Computed values

compound; symmetry; case; theory; remark; result
Pt3SeS3Te2; P3m1; neutral S self-interstitial, 36-atom cell, from the pure elements; HSE06+D3(BJ); doubtful: it includes the strain energy of another functional's geometry; formation enthalpy 0.62 eV
L12 CoPt3; -; substitutional vanadium on the Co site, 1 in 8; HSE; doubtful; substitution energy -1.25 eV
LiMgPdSn; F-43m; (110) surface plane, 9.1 Å film; r2SCAN+rVV10; doubtful: it includes the strain energy of another functional's geometry; γ_surf 1.03 J/m²
Ti3Cu4Ge2; P-62m; (10-10) surface plane, 15.9 Å film; MACE-MPA-0 (machine-learned potential); -; γ_surf 1.85 J/m²
ZrTe3; P21/m; 2D sheet, 1 layer; r2SCAN+D3(BJ); -; "mean nearest-neighbour (NN) spacing 2.882 angstrom; thickness excluding van der Waals radii 6.755 angstrom; unit-cell parameter a 3.942 angstrom; unit cell dimension b 5.936 angstrom"
Hf4NiSn; P4/mcc; (101) surface plane, 6.3 Å film; r²SCAN; -; DOS within ~0.2 eV of E_F 0.950 states/eV per atom
L12 Ni3Fe; Pm-3m; Mo substituting for Ni, 1 in 24; GGA-PBEsol; doubtful; "unit-cell parameter a 3.504 angstrom; average distance from the impurity site to the 12 nearest atoms 2.513 angstrom; ΔV_atom/V_atom 1.310 %"
Sr2Zn6Ga3; -; film, in (10-10) orientation,, about 13 Å thick (on the ordered crystal's own axes), with Tl for the outermost Ga; GGA-PBEsol; -; "mean nearest-neighbour (NN) spacing 2.677 angstrom; thickness excluding van der Waals radii 12.79 angstrom; distance from a substituted site to the nearest host atom in the film 2.845 angstrom"
Hf2TiMo3N6; P1; neutral N vacancy (site 1 of 2), 36-atom cell, from the pure elements; GGA-PBEsol; -; formation enthalpy 3.37 eV
Fe5Ni6Ge; Immm; -; HSE; doubtful: it includes the strain energy of another functional's geometry; formation energy -0.17 eV/atom
W4MoS6Te4; Cm; 2D sheet, 1 layer; r2SCAN+D3(BJ); -; "mean nearest-neighbour (NN) spacing 2.483 angstrom; thickness excluding van der Waals radii 4.038 angstrom; unit-cell parameter a 3.313 angstrom; unit cell dimension b 28.47 angstrom"
Rb2PdI6; I4/m; (101) surface plane, 19.0 Å film; DFT-LDA; -; CBM depth below vacuum 5.42 eV